DFT results

Q: What does GGA-PBEsol give for the (11-20) surface of PTaC2 [R3m] (12.1 Å film)?
A: The slab thickness between the outermost nuclei is 10.82 Å.

Q: What does GGA-PBE give for a (110)-oriented beta-Ga2O3 surface [No. 12] (6.0 Å film)?
A: The slab thickness between the outermost nuclei is 5.247 Å.

Q: What does r²SCAN give for a (110)-oriented zinc-blende TlBi surface (19.4 Å film)?
A: The slab thickness between the outermost nuclei is 17.54 Å and the shortest interatomic distance d_min is 2.963 Å.

Q: What does GGA-PBEsol give for a (110)-oriented rock-salt LiH surface (9.8 Å film) (remark: doubtful)?
A: The slab thickness between the outermost nuclei is 8.369 Å and the shortest interatomic distance d_min is 1.880 Å.